Computed values

[r2SCAN] TaPdRhAl [I4/mmm, tetragonal]: atomic volume = 14.7 Å³/atom
[rVV10] ordered Hf0.5Zr0.5S2 [P2/m, monoclinic]: atomic volume = 23.2 Å³/atom
[r2SCAN] keutschite (AgCu2AsS4): atomic volume = 19.4 Å³/atom
[HSE06] RbCsZn2AsP [C2/m, monoclinic]: atomic volume = 28.9 Å³/atom
[PBEsol] SnZrSi2O7 [C2]: atomic volume = 12.8 Å³/atom
[r2SCAN] Sc2BiGaO [P4/mmm, tetragonal]: atomic volume = 19.5 Å³/atom
[PBEsol] TiMoCu [P4/nmm, tetragonal], (100) in-plane biaxial strain of -1.5%: atomic volume = 13.9 Å³/atom
[Stillinger-Weber (force field)] CdHg2Zn2Se5 [I-4m2, tetragonal], (001) in-plane biaxial strain of +2%: atomic volume = 26.3 Å³/atom
[PET-OMat-S (machine-learned potential)] WMoIrPt [Pmmm, orthorhombic]: atomic volume = 15.2 Å³/atom
[vdW-DF] Rh3In [Pm-3m]: atomic volume = 16.4 Å³/atom
[GAM] ZrTiHf2O8 [C222, orthorhombic]: atomic volume = 13.7 Å³/atom
[MS1] IrPtAl2 [Fm-3m, cubic]: atomic volume = 13.8 Å³/atom
[GFN1-xTB (tight binding)] SnGe [P63mc], -1% uniaxial strain along [0001]: atomic volume = 28.1 Å³/atom
[rVV10] ordered Hf0.75Zr0.25S2 [P-3m1, trigonal]: atomic volume = 22.8 Å³/atom
[PBEsol] Al2PBi [I-42d], +3% uniaxial strain along [001]: atomic volume = 25.6 Å³/atom
[PET-OMAD-S (machine-learned potential)] InGa4P2As3 [R3m]: atomic volume = 22.7 Å³/atom